Formula	System	Functional	Remark	Removal energy (at the easiest site found, with any ligands taken from the surface) [eV]
H-terminated Si(100)-(2×1), one H per dimer atom, after substituting I for 1.7 H per nm²	removal of one surface atom as SiI(g), cell area 1.18 nm²	HSE06//r2SCAN+rVV10	not checked against measurements; an upper bound	6.21
initially bare Al(100), after adsorbing 9.4 H per nm²	removal of one surface atom as Al(g), 1.27 nm² cell	rev-vdW-DF2//r2SCAN+rVV10	not checked against measurements; an upper bound	3.92